Simulation summary

DFT (LDA) run on Hf0.5Zr0.5O2 (polar orthorhombic, No. 29) doped with Al on 3.12% of cation sites and F on 1.56% of anion sites, 0 GPa, Zr16Hf15AlO63F quasirandom supercell, single configuration, single domain, 1-axis on the long axis, 3-axis on the polarization vector as defined from cubic fluorite (remark: not checked against measurements) finished: stiffness matrix element C11 = 395 GPa, stiffness matrix element C22 = 398 GPa, stiffness matrix element C33 = 387 GPa, stiffness matrix element C23 = 136 GPa, stiffness matrix element C13 = 124 GPa, stiffness matrix element C12 = 158 GPa
DFT-PBEsol run on tellurium-doped ZrO2 in the polar Pca2_1 phase, Te on 6.25% of cation sites, 0 GPa, Zr30Te2O64 quasirandom supercell, single configuration, single domain, 1-axis on the long axis, 3-axis on the polarization vector as defined from cubic fluorite (remark: not checked against measurements) finished: stiffness matrix element C44 = 81 GPa, stiffness matrix element C55 = 84 GPa, stiffness matrix element C66 = 113 GPa
optB88-vdW on rev-vdW-DF2 geometries run on Si(100)-(2×1):H with one H per dimer Si, ordered monolayer of the alkene C10H20 (Si-H* + R-CH=CH2 → Si-CH2CH2R*, R = octyl), molecular coverage 3.38 nm⁻², 2 per periodic cell (remark: this kind of calculation missed its lab check; such changes were mostly too negative) finished: change in work function after coating, taken as the vacuum-level step with band bending neglected = -0.71 eV
ωB97M-V//ωB97X-D3(BJ) run on gas-phase dissociation Zr(MeCp)Me⁺ → Zr(MeCp) + CH3⁺ (remark: not checked against measurements; a ground state's spin is unsure) finished: dissociation energy (T = 0 K) = 7.28 eV
r2SCAN+rVV10 run on one Mn atom on free-standing monolayer 1H-WS2 with two S vacancies, one in each face and as close as they can be, at the transition state for passing through finished: distance from the sheet's mid-plane = 0.00 Å, QB(Mn) = 0.00 e, Hirshfeld magnetic moment of Mn = 1.90 μ_B, M_tot = 1 μ_B, nearest-neighbor Mn–W distance = 2.08 Å, deformation energy, E_def, of the 2D sheet = 3.97 eV
HSE06 on r2SCAN geometries run on amorphous Ga-Zn-O with Ga:Zn = 1:1, Ga atom (bonded to 4 O at 1.81 to 1.89 Å) (the lower in coupling of 2 such), pristine structure from quench run 1 (remark: such values missed their lab check; a learned potential made the glass) finished: NQCC C_Q for Ga-71 = 12.4 MHz
DFT-PBEsol run on Sc-doped monoclinic Hf0.5Zr0.5O2 (P21/c) with Sc on 6.25% of cation sites and charge-compensating vacancies on 1.56% of O sites, coherent with the (001) plane of the polar phase at +1% biaxial strain, in its own most stable orientation, one SQS supercell (Hf15Zr15Sc2O63) (remark: not checked against measurements) finished: mean static dielectric constant at fixed strain = 19.8, clamped out-of-plane static dielectric constant with the long axis normal to the film and the 2-fold axis in-plane = 16.6, average high-frequency dielectric constant ε∞ = 5.10, minimum principal static dielectric constant (clamped, constant strain) = 16.4, middle eigenvalue of the static dielectric tensor at fixed strain = 21.4, largest eigenvalue of the static dielectric tensor at fixed strain = 21.7
hybrid DFT (HSE06) run on alpha-Ge, substitutional Rh dopant (Rh_Ge) (remark: an unsure finite-size correction; spin-orbit coupling matters here, and is left out; less sure for a partly filled d or f shell; this method missed its lab check) finished: (0/-) CTL above the VBM = 0.38 eV, (0/-) CTL below the CBM = 0.38 eV
DFT-PBEsol run on wurtzite AlN with 8.33% Ca and 8.33% Hf on the cation sublattice, fully relaxed Al40Ca4Hf4N48 supercell, one special quasi-random structure finished: c-axis longitudinal acoustic velocity with piezoelectric stiffening = 8.58 km s⁻¹
DFT (r2SCAN) run on W2C (space group P-31m), Ti diffusion via vacancies, occupying the W lattice site, associated with a missing W atom finished: titanium Bader net charge in the minimum-energy state = 1.50 e, Ti magnetic moment in the lowest-energy configuration = 0.0 μ_B, relaxation volume Ω_rel of the lowest-energy state = -4.0 Å^3, nearest titanium-carbon separation in the lowest-energy state = 2.11 Å
HSE06 + Boltzmann transport with a constant mean free path run on CdI2-type TiTe2, r2SCAN-relaxed structure (remark: the same calculation in r2SCAN missed its lab check; without dispersion, so weakly bound layers or chains may lie too far apart; the lattice has imaginary phonons at 295 K in one or more functionals; the mean Hall coefficient's sign depends on the scattering that is assumed; so anisotropic that a polycrystal's value can lie far from the mean) finished: weak-field ordinary Hall coefficient at 295 K with the magnetic field along the a axis = -64.4 ×10⁻¹⁰ m³/C, ordinary part of the weak-field Hall coefficient at 295 K for H//c (RH < 0 if electron-like) = 4.73 ×10⁻¹⁰ m³/C, direction-averaged ordinary low-field Hall coefficient RH at 295 K (negative for electrons) = -41.3 ×10⁻¹⁰ m³/C
transition-state theory on r2SCAN+rVV10 run on bare Ru(0001), reaction Ru(EtCp)2 → C14H17Ru* + H* (by C-H scission; Ru(EtCp)2 = bis(ethylcyclopentadienyl)ruthenium) at a full inhibitor layer of benzotriazole (bound by benzotriazole → C6H5N3*; 1.9 per nm²), less one molecule per cell,, 1.57 nm² cell, gas at 10 Pa (remark: not checked against measurements; with estimated vibrations) finished: Arrhenius activation energy of the surface reaction starting from the adsorbed state at 250 °C = 0.09 eV, log10 of the pre-exponential factor for the reaction from the adsorbed state in s⁻¹ at 250 °C = 13.1, log10[k(250 °C)/s⁻¹] for the adsorbed precursor state reacting = 12.2, log10 of the back-reaction rate constant in s⁻¹ at 250 °C = 6.2, log10 of the reaction probability at 250 °C = 0.0
r2SCAN on r2SCAN+rVV10 geometries run on amorphous Al2O3 with a surface OH density of 7.2 nm⁻², O atom (in CH3O3S; bonded to S, and to Al of the surface) of reacted MeSO3H (split into CH3O3S (on Al) and H (on O)), θ = 0.90 nm⁻² (remark: one small patch, and a learned potential made the glass; the surface is metastable, as it has a lower form; other products may be lower) finished: initial-state Bader charge of O (no core hole) = -1.44 e, Bader charge on O in the core-hole state, including the charge of the hole = -0.81 e, gain in QTAIM electron population of the adsorbate due to the core hole (exaggerates the charge transfer) = 0.11
ωB97M-V//r2SCAN+rVV10 run on O2 adsorbate on a bare β-Si3N4(0001) slab, 0.67 intact molecules per nm² (remark: not checked against measurements; the surface is metastable, as it has a lower form; at best metastable, as a reacted form is lower in r2SCAN+rVV10) finished: Ead (negative values indicate attraction to the surface) = -1.24 eV
harmonic transition-state theory on RPBE//rev-vdW-DF2 run on reaction AlCpCl* → AlCl* + (Cp)* on Al/Ni-terminated NiAl(110) finished: log10 k_fwd (s⁻¹) at 200 °C = 4.5, log10 k_fwd (s⁻¹) at 300 °C = 5.8, log10 k_fwd (s⁻¹) at 400 °C = 6.8, base-10 logarithm of the per-site reverse rate constant in s⁻¹ at 300 °C and unit coverages = 10.5
r2SCAN ΔSCF run on amorphous ZrO2 capacitor with TiN(001) electrodes and 5.2 excess O atoms per nm², N atom (bonded to 5 Ti at 2.12 to 2.15 Å and 1 Zr at 2.64 Å; in the electrode's outer plane) in a stack (remark: atoms' shifts narrowly missed their lab check; one small model of the interface) finished: N 1s core-level binding energy referenced to EF and calibrated against one experimental peak = 396.66 eV, XPS binding-energy shift of N 1s referenced to the average line in the electrode's interior = -0.62 eV
r2SCAN ΔSCF run on wurtzite ZnO (space group P63mc), Se on O's site, charge +2, atom: O with 1 Se at 1.94 Å and 3 Zn at 2.02 to 2.12 Å, 1.9 Å from the defect (remark: such values missed their lab check) finished: initial-state contribution to the O 1s core-level shift relative to the perfect crystal = 2.37 eV
HSE06 on r2SCAN+rVV10 geometries run on monoclinic (P21/c) HfO2 with Ce on 6.25% of the cation sites, clamped to the polar phase's (001) plane at 0% biaxial strain, in its own lowest orientation, one quasi-random Hf30Ce2O64 cell (remark: not checked against measurements) finished: energy difference from the polar Pca2_1 film, E − E_film(Pca2_1) = -43.9 meV per formula unit
ωB97M-V//ωB97X-D3(BJ) run on gaseous RhClBr⁺, cation of: bromochlororhodium (remark: a ground state's spin is unsure) finished: ground state multiplicity M = 3
r2SCAN+rVV10 run on NiCl2(10-14) with a single NiCl2 unit added, reaction Ni* + 2 Cl* + Hhfac(g) → NiCl(hfac)(g) + HCl(g) at the added Ni atom (originally bonded to 4 Cl), surface unit cell of 1.44 nm² (remark: this method missed its lab check on which materials etch) finished: energy of the overall reaction per atom removed = 1.18 eV
r2SCAN+rVV10//rev-vdW-DF2 run on elementary step *N2H4 → 2 *NH2 on Mo(110) in the presence of 7.1 preadsorbed NH species per nm², 1.12 nm² surface supercell (remark: the same calculation in rev-vdW-DF2 missed its lab check on clean surfaces' barriers; the layer has a lower arrangement that the search missed; the search may have missed a lower arrangement of the layer) finished: forward activation barrier from the adsorbed reactant = 0.37 eV, ETS − E(separately adsorbed products) = 3.50 eV, transition-state destabilisation relative to the clean surface, both energies referenced to the gas (positive = less stable) = 0.79 eV
r2SCAN+rVV10 run on Lu,Nb-codoped polar orthorhombic HfO2 (Pca2₁) with 6.25% Lu and 6.25% Nb on the cation sites, fully relaxed Hf28Lu2Nb2O64 supercell, one special quasi-random structure finished: mean static dielectric constant at fixed strain = 21.9, clamped static relative permittivity along a (long axis) = 19.6, static dielectric constant along b at fixed strain = 23.9, low-frequency dielectric constant along [001], the polar axis, at constant strain = 22.2
r2SCAN + T-matrix and Boltzmann transport run on rock-salt MgO, Cl substitutional on O (Cl_O), 1E20 defects/cc, defect charge +1, free-carrier scattering off (remark: this method missed its lab check on dopants that give free carriers; the defect's scattering is probably a little low) finished: κL at 200 K = 66.8 W/m·K, κL at 400 K = 32.6 W/m·K, κL at 600 K = 21.4 W/m·K
hybrid DFT (HSE06) run on O-deficient site (V_O) with added H close to the a-HfO2/a-InGa3Zn2O8 interface, z = 1.0 Å into amorphous HfO2, with z = 0 at interface 1 (remark: one site in one model; shallow levels aren't counted; the passivant doesn't stay bonded at the defect; includes a wider rearrangement of the stack) finished: Fermi-level-independent charge state in the band gap of amorphous InGa3Zn2O8 = 3 e
r2SCAN-D4//rev-vdW-DF2 run on solid Al(C4H14BN2)2H (C4H14BN2 has SMILES CN(C)[BH2-]N(C)C), molecular crystal, space group Pnn2, 2 formula units per primitive cell, an ordered model of a disordered crystal (remark: the same calculation in rev-vdW-DF2 missed its lab check on differences between like compounds; melting and decomposition are ignored; this method overstates metal-organics' vapor pressures, on average over tenfold) finished: log10 VP (Pa, 25 °C) = -1.0, log10 VP (Pa, 100 °C) = 2.2, log10 VP (Pa, 150 °C) = 3.7, log10 VP (Pa, 200 °C) = 4.9, sublimation temperature at 1 Torr vapor pressure = 371 K
DFT (r2SCAN) run on amorphous In-Ga-O with In:Ga = 1:1, In atom (bonded to 7 O; 3.38 Å from the defect) at interstitial H (charge +1; as a hydroxyl; nearest metals In at 2.6 Å, In at 2.7 Å, In at 2.7 Å, In at 3.0 Å and Ga at 3.0 Å) (remark: such values missed their lab check, which had only other elements; a learned potential made the glass; includes a lasting rearrangement of the glass) finished: C_Q(¹¹⁵In) = 168 MHz, quadrupolar asymmetry parameter ηQ = 0.67
a collision-limit estimate on ωB97M(2)//PBE0-D3(BJ) run on gas-phase reaction ZrF4 → ZrF3 + F (remark: not checked against measurements) finished: log10 k∞ (s⁻¹), upper bound, 200 °C = -53.9, log10 k∞ (s⁻¹), upper bound, 300 °C = -41.5, log10 k∞ (s⁻¹), upper bound, 400 °C = -32.8
PBE0-D3(BJ) run on the gas-phase reaction Mo(CO)3 → Mo(CO)2 + CO (remark: this method missed its lab check) finished: DH_298 (bond dissociation enthalpy) = 263.7 kJ/mol, reaction entropy at 298 K and 1 bar = 169 J/(mol K)
r2SCAN+rVV10//rev-vdW-DF2 run on SiH3N(CH3)2 adsorbed on W(110) (remark: the same calculation in rev-vdW-DF2 missed its lab check on binding energies) finished: harmonic Gibbs free energy of adsorption at 10 Pa and 200 °C = -2.31 eV, harmonic Gibbs free energy of adsorption at 10 Pa and 300 °C = -2.01 eV, harmonic Gibbs free energy of adsorption at 10 Pa and 400 °C = -1.71 eV
scalar-relativistic r2SCAN run on an isolated pair of neutral Ti and Ir atoms, lowest electronic state found, positive if the Ir end is positive finished: μ(R = 1.3 Å) = -0.07 D, μ(R = 1.4 Å) = -0.34 D, μ(R = 1.5 Å) = -0.51 D, μ(R = 1.6 Å) = -0.87 D, μ(R = 1.8 Å) = -2.08 D
transition-state theory on r2SCAN+rVV10 run on OSG (SiCOH) with two methyl groups per three Si atoms (modeled as Si27C18O45H54), reaction Si-CH3 + HCl → Si-Cl + CH4 of one molecule with one Si-CH3 bond, one bond chosen for product stability, 1.85 Å long, coordination 3 O + 1 C at the attacked Si and 3 H + 1 Si at the leaving C, angles to the bond at that C 111°, 111°, 111° (remark: not checked against measurements; the glass is a bond-switching model; no tunnelling or back reaction) finished: base-10 logarithm of the ZPE-inclusive rate prefactor in s⁻¹ at 25 °C = 12.2, intrinsic rate constant at 400 °C with the molecule in place at the bond (log10 of the value in s⁻¹) = -2.6, decadic logarithm of the rate in s⁻¹, normalised per bond, with the dissolved molecules in equilibrium with 1 bar of gas at 400 °C = -7.7, base-10 logarithm of the ZPE-inclusive rate prefactor in s⁻¹ at 400 °C = 12.3, intrinsic rate constant at 900 °C with the molecule in place at the bond (log10 of the value in s⁻¹) = 3.7, decadic logarithm of the rate in s⁻¹, normalised per bond, with the dissolved molecules in equilibrium with 1 bar of gas at 900 °C = -1.9
DFT (LDA) run on scandium-doped anatase TiO2 (12 f.u. cell, 3 Ti → Sc, 1 additional Sc inserted interstitially), stress-free P1 cell, most stable atomic arrangement found, axes from the ideal anatase lattice (a ≤ b), evaluated for a single domain at 0 K with strain clamped (remark: the same calculation in r2SCAN+rVV10 missed its lab check; the cell is polar, so this may be a frozen ferroelectric's response) finished: secant permittivity along b between ±1 MV/cm = 80.2, induced dipole moment per unit volume along b at 1 MV/cm (dielectrically stiffer sense) = 6.39 μC cm⁻², energy storage density at 1 MV/cm along b, in the stiffer direction = 2.49 J/cm³, b-axis polarization induced by a 1 MV/cm field of the softer polarity = 7.64 μC cm⁻², energy storage density at 1 MV/cm along b, in the softer direction = 2.62 J/cm³